1. ordered Cd₀.₅Hg₀.₅S [Cm], on the lattice of MgHgS2: HSE calculated lowest direct bandgap 1.301 eV
2. Cd₂Mg₂SSe₃ [P3m1]: HSE calculated lowest direct bandgap 2.288 eV
3. ScInS2 [R3m]: B3PW91 calculated lowest direct bandgap 2.405 eV
4. ordered BeS₀.₅Se₀.₅ [I4̄2d], at 16 GPa: HISS calculated lowest direct bandgap 3.807 eV
5. Sn₂Pb₂MgSe₅ [R3m]: HSE calculated lowest direct bandgap 0.379 eV
6. MgHgS2 [R3m], on the lattice of MgCdS2: HSE12 calculated lowest direct bandgap 2.051 eV
7. Zn5STe4 [I-4m2]: vdW-DF-cx calculated lowest direct bandgap 1.252 eV
8. AlGaInSb₃ [Cc]: HSE calculated lowest direct bandgap 1.055 eV